Calculated properties

1. NbWIr6 (#187), neutral Ir vacancy defect (Vac_Ir) (site 1 of 2), 24-atom cell, from the pure elements: SG4 (remark: doubtful: it includes the strain energy of another functional's geometry) formation energy 3.28 eV
2. Ti4MoAl3 (Cm), neutral Ti-on-Al antisite (next to 3 Al, 2 Mo and 7 Ti), 32-atom cell, from the pure elements: r2SCAN formation energy 0.75 eV
3. RuCoGaSi (F-43m), neutral Co vacancy, 32-atom cell, from the pure elements: r²SCAN+rVV10 formation energy 0.75 eV
4. LaYRh2Ge4 (#12), neutral Rh vacancy defect (Vac_Rh), 32-atom cell, from the pure elements: PBEsol formation energy 2.44 eV
5. Sc2ZrAl6 (#191), neutral antisite Al on the Zr sublattice (Al_Zr), 54-atom cell, from the pure elements: PET-OMat-S (machine-learned potential) formation energy 1.47 eV
6. MgZnSe2 (#8), neutral Se vacancy defect (Vac_Se) (site 2 of 8), 32-atom cell, from the pure elements: HSE06 (remark: doubtful: it includes the strain energy of another functional's geometry) formation energy 4.04 eV
7. Rh2CoAl4 (P4/mmm), neutral Ar interstitial, 28-atom cell, from the pure elements: PBEsol formation energy 4.89 eV
8. In6AlAs2Sb5 (Cm), neutral In vacancy (site 4 of 6), 42-atom cell, from the pure elements: r²SCAN+D4 formation energy 2.64 eV
9. Y4ZnN3 (#194), neutral interstitial H (H_i), 48-atom cell, from the pure elements: MACE-MPA-0 (machine-learned potential) formation energy -0.27 eV
10. Ni3Au2CuSn6 (#162), neutral interstitial Au (Au_i), 36-atom cell, from the pure elements: MACE-MPA-0 (machine-learned potential) formation energy -0.05 eV
11. MnPt9Sn2 (P4/mmm), neutral Pt vacancy (site 1 of 4), 24-atom cell, from the pure elements: r2SCAN formation energy 2.08 eV
12. MgLa3O (Pm-3m), neutral Mg-on-La antisite, 40-atom cell, from the pure elements: PBEsol (remark: doubtful) formation energy 0.95 eV
13. In4P3As (#156), neutral In vacancy defect (Vac_In) (site 4 of 4), 32-atom cell, from the pure elements: HSE06 (remark: doubtful: it includes the strain energy of another functional's geometry) formation energy 5.09 eV
14. GaAl5P3As3 (Pmm2), neutral P vacancy (site 3 of 3), 24-atom cell, from the pure elements: HSE06 (remark: doubtful: it includes the strain energy of another functional's geometry) formation energy 3.89 eV
15. ScTi5N6 (C2/m), neutral N vacancy (site 2 of 2), 36-atom cell, from the pure elements: optPBE-vdW (remark: doubtful: it includes the strain energy of another functional's geometry) formation energy 3.08 eV
16. In3Ga3P4As2 (#25), neutral interstitial O (O_i), 24-atom cell, from the pure elements: MACE-MPA-0 (machine-learned potential) formation energy -1.71 eV
17. Zn8S3Te5 (#6), neutral Zn vacancy defect (Vac_Zn) (site 5 of 8), 32-atom cell, from the pure elements: PET-OMat-S (machine-learned potential) formation energy 1.92 eV
18. Zr5TaSi4 (#83), neutral Si vacancy defect (Vac_Si), 30-atom cell, from the pure elements: r²SCAN+SOC (remark: doubtful: it includes the strain energy of another functional's geometry) formation energy 3.67 eV
19. La2Ir3AgGa4 (P-4m2), neutral La-on-Ga antisite (site 2 of 3), 30-atom cell, from the pure elements: r²SCAN+rVV10 formation energy 0.77 eV
20. Ba2In3Ga4Sn (P-4m2), neutral Ga vacancy (site 3 of 3), 30-atom cell, from the pure elements: HSE06 (remark: doubtful: it includes the strain energy of another functional's geometry) formation energy 0.75 eV
21. CdZnGeO4 (#8), neutral Ge vacancy defect (Vac_Ge) (6-fold site), 28-atom cell, from the pure elements: PBEsol formation energy 9.90 eV
22. Sr5Si2As (#140), neutral interstitial As (As_i), 32-atom cell, from the pure elements: MS-PBEl (remark: doubtful: it includes the strain energy of another functional's geometry) formation energy -0.60 eV
23. Ga5N4P (#160), neutral Ga vacancy defect (Vac_Ga) (site 2 of 5), 30-atom cell, from the pure elements: HSE06 (remark: doubtful: it includes the strain energy of another functional's geometry) formation energy 7.15 eV
24. Ni6In2C (#123), neutral Ni vacancy defect (Vac_Ni) (13-fold site), 36-atom cell, from the pure elements: PBEsol formation energy 1.22 eV
25. BaZrSiO5 (C2/c), neutral O vacancy (site 2 of 3), 32-atom cell, from the pure elements: TM (remark: doubtful: it includes the strain energy of another functional's geometry) formation energy 6.08 eV
26. CsRbSn2O3 (#166), neutral Rb vacancy defect (Vac_Rb), 28-atom cell, from the pure elements: BEEF-vdW (remark: doubtful: it includes the strain energy of another functional's geometry) formation energy 2.48 eV
27. BaTiH4 (#166), neutral H vacancy defect (Vac_H) (9-fold site), 42-atom cell, from the pure elements: r2SCAN (remark: doubtful: the cells may differ in a second way, such as a distortion that only some of them made, so their differences needn't come from the stated change) formation energy -0.75 eV
28. WTi2IrO8 (Cmm2), neutral O vacancy (site 4 of 4), 24-atom cell, from the pure elements: optB88-vdW (remark: doubtful: it includes the strain energy of another functional's geometry) formation energy 4.72 eV
29. BaCaSn2O6 (#31), neutral Sn vacancy defect (Vac_Sn), 40-atom cell, from the pure elements: r2SCAN formation energy 11.12 eV
30. MnRuCoSi (F-43m), neutral Co-on-Ru antisite, 32-atom cell, from the pure elements: mBEEF (remark: doubtful: it includes the strain energy of another functional's geometry) formation energy -0.08 eV
31. Ca2MgNi2 (#127), neutral Mg vacancy defect (Vac_Mg), 30-atom cell, from the pure elements: r2SCAN formation energy 1.18 eV
32. Al2S3 (aluminum sulfide) (#12), neutral S vacancy defect (Vac_S) (site 2 of 3), 60-atom cell, Al-rich: PBEsol formation energy 1.72 eV